First-principles data

According to HSE06, Zn3BeTe4 [I-42m] has a calculated smallest direct band-gap energy Eg,dir of 2.82 eV. According to HSE06, MgCa₂O₃ [P3̄m1] has a calculated smallest direct band-gap energy Eg,dir of 6.01 eV. At the HSE06 level, Mg₄O₉As₂ [P2₁/c] shows a calculated smallest direct band-gap energy Eg,dir of 5.34 eV. According to HSE06, SnSr₂Se₄ [Ama2] has a calculated smallest direct band-gap energy Eg,dir of 2.90 eV and a calculated band gap including spin-orbit coupling of 2.77 eV. According to HSE06, Ag2BeSiS4 [I-4] has a calculated smallest direct band-gap energy Eg,dir of 3.56 eV. According to HSE06, In₂CuAsTe₂ [Cc] has a calculated smallest direct band-gap energy Eg,dir of 0.65 eV and a calculated band gap including spin-orbit coupling of 0.47 eV. At the HSE06 level, ordered MoTe₁.₅Se₀.₅ [P6̄m2] shows a calculated smallest direct band-gap energy Eg,dir of 0.52 eV and a calculated band gap including spin-orbit coupling of 0.38 eV. According to HSE06, Ca₂Si₅N₈ [Cc] has a calculated smallest direct band-gap energy Eg,dir of 4.89 eV.